First-principles data

[GGA-PBEsol] LTO lanthanum copper oxide, indium-for-copper substitution (In_Cu), 1/4 substitution: density of electronic states g(E) within roughly 0.4 eV on either side of the Fermi level = 0.090 states/eV per atom
[rev-vdW-DF2] Mg4ZnIn5 in P-1 (remark: doubtful): density of electronic states g(E) within roughly 0.2 eV on either side of the Fermi level = 0.363 states/eV per atom
[HSE] MgRu2Ge2 in I4/mmm, lithium-for-magnesium substitution (Li_Mg), 1/5 substitution: density of electronic states g(E) within roughly 0.4 eV on either side of the Fermi level = 0.304 states/eV per atom
[MACE-MPA-0 (machine-learned potential)] Hf8Si in I4/mmm, zirconium-for-hafnium substitution (Zr_Hf) (next to 10 Hf and 2 Si), 1/24 substitution: substitutional energy = -0.05 eV
[r²SCAN] Ni6CuGe in P-6m2, neutral missing nickel atom (v_Ni) (site 1 of 2), 24-atom host supercell, chemical potentials taken from the elemental phases (remark: doubtful: it includes the strain energy of another functional's geometry): defect formation enthalpy ΔH_f = 1.07 eV
[r2SCAN+rVV10] CaLa2Ni4Ga2 in C2/m, manganese-for-nickel substitution (Mn_Ni) (4-fold site), 1/12 substitution: density of electronic states g(E) within roughly 0.4 eV on either side of the Fermi level = 0.625 states/eV per atom, spin polarization P close to the Fermi level = -2.76 %, total spin moment m_s of the cell = 3.322 μ_B, largest single-site spin moment (m_max) = 3.730 μ_B
[r²SCAN] Nb3V2C2N3 in P3m1, zirconium-for-niobium substitution (Zr_Nb) (site 1 of 3), 1/12 substitution: density of electronic states g(E) within roughly 0.4 eV on either side of the Fermi level = 0.524 states/eV per atom
[HSE] Ca3NiIn3Ge2 (10-10) in P-62m, 12.6 Å thick film (remark: doubtful: it includes the strain energy of another functional's geometry): specific surface energy = 0.95 J/m²
[HSE] InAlSe2 in P-1, (100) surface, 14.8 Å film: ionisation energy = 5.14 eV
[r²SCAN] La3Al2O7 in I4/mmm, tin-for-aluminum substitution (Sn_Al), 1/8 substitution: substitutional energy = 6.96 eV
[r2SCAN+SOC] potassium hexafluoroiridate(V) (KIrF6) in R-3m, (11-20) surface plane, 3.8 Å thick film: EA = 6.66 eV
[r2SCAN+rVV10] Na2AcBiSe4 in P2/m, barium-for-actinium substitution (Ba_Ac), 1/4 substitution: substitutional energy = 2.26 eV
[PET-OMat-S (machine-learned potential)] CoPt2Cu4 in Immm, (010) surface, 5.4 Å film: specific surface energy = 1.73 J/m²
[optPBE-vdW] Co2FeSi in Fm-3m, germanium-for-silicon substitution (Ge_Si), 1/8 substitution: substitutional energy = 0.70 eV
[PET-OMat-S (machine-learned potential)] Ti8HfVGe6 in I-42m: speed of sound (shear waves, polycrystal) = 3.023 km/s, θ_D from the mean sound velocity = 397.3 K
[r²SCAN] YPtGa4 (110) in Cmcm, 4.1 Å thick film: calculated energy band gap = 0.00 eV